Calculated properties

We ran DFT (LDA) on C15 TaCo$_2$ and found that its magnetic moment is 0.08 Bohr magnetons per atom.